Simulation summary

SF4 adsorbed on Ru(0001), with a full layer of H in fcc hollows, coverage 0.99 per nm², intact | r2SCAN+rVV10 | closest-contact distance between adsorbate S and surface Ru atoms not bonded to each other: 3.70 Å | largest S-F bond length change, adsorbed minus free molecule: 0.007 Å